r2SCAN+rVV10 run on Nb2WSe6 (C2/m) finished: formation energy = -0.79 eV atom⁻¹
r²SCAN run on tetragonal MgTa2Ru3 (P4/mmm) finished: formation energy = -0.48 eV atom⁻¹
r²SCAN run on tetragonal Ta2Rh2Au (P4/mbm) finished: formation energy = -0.36 eV atom⁻¹
r²SCAN run on monoclinic HfTi5N4 (C2/m) finished: formation energy = -1.60 eV atom⁻¹
r²SCAN run on orthorhombic FeRh4Zn3 (Pmmm) finished: formation energy = -0.40 eV atom⁻¹
r2SCAN+rVV10 run on SrBi2O4 (R-3m) finished: formation energy = -1.83 eV atom⁻¹
r²SCAN run on hexagonal Co3Rh (P63/mmc) finished: formation energy = 0.00 eV atom⁻¹
r2SCAN+U+rVV10 run on fluckite (CaMn(HAsO4)2·2H2O) finished: formation energy = -1.62 eV atom⁻¹
r²SCAN run on tetragonal ZrCrAl6 (P4/mmm) finished: formation energy = -0.33 eV atom⁻¹
r²SCAN run on rhombohedral Li3BaFeN3 (R-3) finished: formation energy = -0.58 eV atom⁻¹
r²SCAN run on tetragonal Mg14CdZnO16 (P4/mmm) finished: formation energy = -2.75 eV atom⁻¹
r2SCAN+rVV10 run on monoclinic RbNb2PSe10 (Pc) finished: formation energy = -0.69 eV atom⁻¹
r²SCAN run on rhombohedral CoNi2Sn4 (R-3m) finished: formation energy = -0.06 eV atom⁻¹
r²SCAN run on Ba2ZnGe3 (P63/mmc) finished: formation energy = -0.60 eV atom⁻¹
r2SCAN+rVV10 run on orthorhombic BiCuTe2 (Pnma) finished: formation energy = -0.14 eV atom⁻¹; vs measured: BiCuTe2 (phase not stated): formation enthalpy -61.3 kJ/mol (298 K, EMF)
r2SCAN+rVV10 run on Rb2PbCd2Te4 (C2/m) finished: formation energy = -0.81 eV atom⁻¹